formula	symmetry	functional	energy separation between the two highest valence bands [eV]
CsMgAuS2	Cmme	r²SCAN+rVV10	0.47
As2 Cs3 Er1 O8	#164	r²SCAN	0.00
CaAuO2 (calcium gold oxide)	#12	r²SCAN	0.46
GaSbO3	Pcca	r²SCAN	0.09
NaLa2SbO6	R-3	r²SCAN	0.32
NaLi3Pa4O12 (sodium lithium protactinium oxide)	#204	r²SCAN	0.00
Cl4 F2 Hf1 Tl2	#12	r²SCAN+rVV10	0.09
Ba2PmInS5 (barium promethium indium sulfide)	#36	r²SCAN+rVV10	0.00
Ca3YRhO6 (calcium yttrium rhodium oxide)	#167	r²SCAN	0.00
InS (indium sulfide)	#139	r²SCAN	1.42
Dy2 O1 S2	#62	r²SCAN	0.06
NaGaSiS4	Cmcm	r²SCAN	0.28